DFT results

| Formula | Symmetry | System | Method | Remark | Result |
|---|---|---|---|---|---|
| RbCuMnTeS | #20 | - | DFT-r2SCAN | not the ground state | largest spin moment on one atom 4.291 μB; energy of mixing from RbCuMnTe2 and RbCuMnS2 in the I-4m2 structure 21.25 meV/atom |
| CuInSTe | #9 | (010)-oriented surface, t_film = 8.2 Å | HSE03 | - | calculated band gap 1.62 eV |